First-principles data

harmonic transition-state theory on r2SCAN+rVV10//rev-vdW-DF2 predicts that the CCHCHCHCCC* fragmentation step giving CCHCHCHC* + C2* on a CoAl(110) slab with an Al/Co mixed termination (remark: the same calculation in rev-vdW-DF2 missed its lab check on barriers; the slab's lower magnetic state isn't used) has a log10 of the forward rate constant in s⁻¹ (200 °C) of 10.3, a log10 of the forward rate constant in s⁻¹ (300 °C) of 10.8 and a log10 of the forward rate constant in s⁻¹ (400 °C) of 11.1.
LAK on r2SCAN geometries predicts that an In atom (neighbours O at 2.04, 2.07, 2.11, 2.15 and 2.20 Å; nearest metal Ga at 3.19 Å; 4.93 Å from the defect) at an O vacancy holding one H (charge 0; as H on metal; the missing O was bonded to 2 Ga and 1 Zn; nearest metals Zn at 1.8 Å, Ga at 1.9 Å, Ga at 1.9 Å, Zn at 3.2 Å and In at 3.3 Å) in InGaZnO4 (amorphous) (remark: not checked against measurements; a learned potential made the glass; it may ionize in a larger cell; the isotropic part lacks core polarization; this form is never the stable one in HSE06) has an isotropic ¹¹⁵In hyperfine coupling of 79.0 MHz, a principal ¹¹⁵In hyperfine value (smallest in size) of 77.0 MHz, a principal ¹¹⁵In hyperfine value (middle in size) of 77.0 MHz and a principal ¹¹⁵In hyperfine value (largest in size) of 84.0 MHz.